Computed values

When the (001) surface plane of ZrS2 (zirconium(IV) sulfide) [Fd-3m, #227] (film thickness 12.9 Å) is calculated with MS-B86bl (remark: doubtful: it includes the strain energy of another functional's geometry), the surface energy is 0.40 J/m2.

When BaMgCuAs2 (100) [I-4m2, #119] (film thickness 8.4 Å) is calculated with WC (remark: doubtful: it includes the strain energy of another functional's geometry), the surface energy is 0.86 J/m2.